{"formula": "CaAgZnGe2", "sg": "I-4m2", "xc": "DFT-r2SCAN", "average volume per atom [Å3/atom]": 20}
{"formula": "Y2NiCu4Ga3", "sg": "P-4m2", "xc": "DFT-r2SCAN", "average volume per atom [Å3/atom]": 16}
{"formula": "Bi6AsO12", "sg": "R-3", "xc": "DFT-r2SCAN", "average volume per atom [Å3/atom]": 15}
{"formula": "K3MoF7", "sg": "Cm", "xc": "r²SCAN+U", "average volume per atom [Å3/atom]": 17}
{"formula": "CoNi2Ga6", "sg": "P-3m1", "xc": "DFT-r2SCAN", "average volume per atom [Å3/atom]": 15}
{"formula": "La2PuTaN5", "sg": "Cmc21", "xc": "DFT-r2SCAN", "average volume per atom [Å3/atom]": 15}
{"formula": "ordered SrSn0.5Ge0.5Te2", "sg": "P2/m", "xc": "r²SCAN+rVV10", "average volume per atom [Å3/atom]": 33}
{"formula": "FeRh5Ga2", "sg": "I4/mmm", "xc": "DFT-r2SCAN", "average volume per atom [Å3/atom]": 14}